* dissociative attachment process e + CBrI → I + CBr⁻ in the gas phase: PBE0-D3(BJ)//ωB97X-D3(BJ) (remark: not checked against measurements) thermochemical threshold Eth(0 K) 0.55 eV
* the gas-phase ion-pair formation e⁻ + Bi(OH)2 → Bi(OH)⁺ + OH⁻ + e⁻: PBE0-D3(BJ)//ωB97X-D3(BJ) (remark: not checked against measurements) thermochemical threshold Eth(0 K) 8.92 eV
* gas-phase dissociative electron attachment e⁻ + SnCl2(NMe2)2 → SnCl2(NMe2)⁻ + NMe2: B2GP-PLYP-D3(BJ)//ωB97X-D3(BJ) (remark: not checked against measurements) thermochemical threshold Eth(0 K) -0.95 eV
* gas-phase dissociative ionization e⁻ + Ti(iPr)(OMe)3 → Ti(iPr)(OMe)2⁺ (rearranged) + OCH3 + 2 e⁻: B2GP-PLYP-D3(BJ)//ωB97X-D3(BJ) (remark: not checked against measurements) thermochemical threshold Eth(0 K) 10.45 eV
* Ag⁺ + C2H4 + 2e⁻ product channel in the electron ionization of gas-phase Ag(C2H4): r2SCAN-D4//ωB97X-D3(BJ) (remark: not checked against measurements) thermochemical threshold Eth(0 K) 7.97 eV
* CF3CHCF⁻ + F fragmentation pathway of electron attachment to an isolated CF3CH=CF2 molecule, parent molecule: 1,1,3,3,3-pentafluoropropene: B2GP-PLYP-D3(BJ)//ωB97X-D3(BJ) (remark: not checked against measurements) thermochemical threshold Eth(0 K) 3.09 eV
* dipolar dissociation (DD) channel e⁻ + Mg(CF3)Cl → [CF3]⁻ + [MgCl]⁺ + e⁻ (gas phase): r2SCAN-D4//ωB97X-D3(BJ) (remark: not checked against measurements) thermochemical threshold Eth(0 K) 8.76 eV
* dissociative attachment of a free electron to an isolated AuH molecule producing Au and H⁻: r2SCAN-D4//ωB97X-D3(BJ) (remark: not checked against measurements) thermochemical threshold Eth(0 K) 2.55 eV
* gas-phase dissociative electron attachment e⁻ + InH(OMe)2 → InH(OMe)⁻ + OCH3: ωB97M-V//ωB97X-D3(BJ) (remark: not checked against measurements) thermochemical threshold Eth(0 K) 1.25 eV
* dissociative attachment process e + MoClBr2 → Cl + MoBr2⁻ in the gas phase: r2SCAN-D4//ωB97X-D3(BJ) (remark: not checked against measurements) thermochemical threshold Eth(0 K) 1.48 eV
* gas-phase dissociative ionization e⁻ + AlCl3(thf) → AlCl3⁺ + THF + 2 e⁻, thf: tetrahydrofuran: PBE0-D3(BJ)//ωB97X-D3(BJ) (remark: not checked against measurements) thermochemical threshold Eth(0 K) 12.75 eV
* the gas-phase dissociative ionization e⁻ + Sn(SH)2 → Sn(SH) + SH⁺ + 2 e⁻: B2GP-PLYP-D3(BJ)//ωB97X-D3(BJ) (remark: not checked against measurements) thermochemical threshold Eth(0 K) 13.40 eV
* the gas-phase dissociative electron attachment e⁻ + SiEt3Cl → SiEt3⁻ + Cl: B2GP-PLYP-D3(BJ)//ωB97X-D3(BJ) (remark: not checked against measurements) thermochemical threshold Eth(0 K) 4.12 eV
* electron-impact dissociative attachment of SiH3Cl gas forming SiH2Cl and H⁻: ωB97M-V//ωB97X-D3(BJ) (remark: not checked against measurements) thermochemical threshold Eth(0 K) 3.15 eV
* appearance of H⁺ from gaseous PtH2 under electron impact (co-products: PtH + 2 e⁻): PBE0-D3(BJ)//ωB97X-D3(BJ) (remark: not checked against measurements; includes a large, rough spin-orbit shift) thermochemical threshold Eth(0 K) 16.56 eV
* appearance of O⁺ from gaseous SiO2 under electron impact (co-products: SiO + 2 e⁻): PBE0-D3(BJ)//ωB97X-D3(BJ) (remark: not checked against measurements) thermochemical threshold Eth(0 K) 18.12 eV
* dissociative attachment process e + ZrH2F → F + ZrH2⁻ in the gas phase: CCSD(T)//ωB97X-D3(BJ) (remark: not checked against measurements) thermochemical threshold Eth(0 K) 6.15 eV
* e + BiH3 → H + BiH2+ + 2e (dissociative ionization, gas phase): B2GP-PLYP-D3(BJ)//ωB97X-D3(BJ) (remark: not checked against measurements) thermochemical threshold Eth(0 K) 10.53 eV
* gas-phase dissociative electron attachment e⁻ + ScCl3(SMe2) → ScCl3⁻ + Me2S: B2GP-PLYP-D3(BJ)//ωB97X-D3(BJ) (remark: not checked against measurements) thermochemical threshold Eth(0 K) -0.32 eV
* gas-phase dissociative ionization e⁻ + AlMe(CF3) → AlMe + CF3⁺ + 2 e⁻: CCSD(T)//ωB97X-D3(BJ) (remark: not checked against measurements) thermochemical threshold Eth(0 K) 10.86 eV
* gas-phase dissociative electron attachment e⁻ + MoCp2(NH2) → MoCp(NH2) + Cp⁻: ωB97M-V//ωB97X-D3(BJ) (remark: not checked against measurements) thermochemical threshold Eth(0 K) 1.73 eV
* gas-phase ion-pair formation e⁻ + hfac → CF3C(O)CHCO⁻ + CF3⁺ + e⁻, parent molecule: the neutral radical of the hexafluoroacetylacetonato ligand: r2SCAN-D4//ωB97X-D3(BJ) (remark: not checked against measurements) thermochemical threshold Eth(0 K) 8.62 eV
* production of SH⁻ plus Ta(SH) by dissociative attachment of a free electron to vapor-phase Ta(SH)2: B2GP-PLYP-D3(BJ)//ωB97X-D3(BJ) (remark: not checked against measurements; a ground state's spin is unsure; spin-contaminated) thermochemical threshold Eth(0 K) 1.87 eV
* electron-impact dissociative attachment of CH2OH gas forming HCHO and H⁻, parent molecule: hydroxymethyl radical: CCSD(T)//ωB97X-D3(BJ) (remark: not checked against measurements) thermochemical threshold Eth(0 K) 0.49 eV